bare Pt(111) surface, ordered monolayer of the carboxylic acid C13H23F3O2 (R-COOH → RCOO* + ½ H2, R = 12,12,12-trifluorododecyl), 4.28 molecules per nm², 2 per cell
functional: optB88-vdW on rev-vdW-DF2 geometries
remark: not checked against measurements
reaction energy per molecule (from the uncoated surface and the gas, negative if favourable): -1.70 eV

unmodified NiAl (110) surface, ordered monolayer of the phosphonic acid C10H6F17O3P (R-PO(OH)2 → RPO3H* + ½ H2, R = 1H,1H,2H,2H-perfluorodecyl), 2.47 molecules per nm², 2 per cell
functional: rev-vdW-DF2
remark: not checked against measurements
reaction energy per molecule (from the uncoated surface and the gas, negative if favourable): -2.86 eV
reaction energy per area (from the uncoated surface and the gas, negative if favourable): -7.1 eV/nm²
work function of the uncoated surface: 4.89 eV